compound & symmetry & system & method & remark & result \\
\hline
CsLuSeS & P21/m & 2 + 2 superlattice & PBEsol & doubtful & CBM effective mass 0.42 m_0 \\
ordered Ga$_{0.5}$Al$_{0.5}$As & P3m1 & - & PET-OMat-S (machine-learned potential) & - & volume 23.7 Å3/atom \\
Nb2CN & Pmm2 & - & LDA & - & volume 11.0 Å3/atom \\
MoN$_2$Zr & P$\bar{6}$m2 & - & r²SCAN & - & volume 12.8 Å3/atom \\
TaWC2 & P3m1 & - & LDA & - & volume 13.0 Å3/atom \\
ordered GaSe$_{0.5}$S$_{0.5}$ & - & atomically thin sheet, two monolayers stacked with a 180° twist, selenium above gallium & optB88-vdW & doubtful & ionization energy 6.20 eV \\
CoGeLa$_2$MnSi & Pm & (2+2) SL & BLYP & doubtful: the average over energy may be far from the value at the Fermi level itself, and can even change the other way & mean density of states in a window of roughly ±0.4 eV centred on E$_F$ 0.852 states/eV per atom; spin polarisation near the Fermi level -20.09 % \\
ordered In$_{0.25}$Ga$_{0.25}$Al$_{0.5}$As$_{0.75}$Sb$_{0.25}$ & P2$_1$ & (2+2) SL & PET-MAD-S 1.6 (machine-learned potential) & - & compression modulus 60 GPa \\
SeTeW & - & atomically thin sheet, bilayer, 0° twist, Te at the hollow site & rev-vdW-DF2 & doubtful & ionization energy 5.51 eV \\
SSeV & - & atomically thin sheet, two monolayers stacked with a 180° twist, selenium above vanadium & LDA & - & mean density of states in a window of roughly ±0.2 eV centred on E$_F$ 0.836 states/eV per atom; maximum spin magnetic moment on a single atom 0.005 Bohr magnetons; spin polarisation near the Fermi level 1.84 % \\
Re6GaIr & P4/nmm & 2 + 2 superlattice & PET-OMat-S (machine-learned potential) & - & compression modulus 270 GPa \\
FeMnNi & I4mm & - & WC & not the ground state; doubtful: the run may have ended in a false, metastable or unconverged electronic or spin state & mean density of states in a window of roughly ±0.4 eV centred on E$_F$ 1.449 states/eV per atom; spin polarisation near the Fermi level 25.67 %; maximum spin magnetic moment on a single atom 2.202 Bohr magnetons \\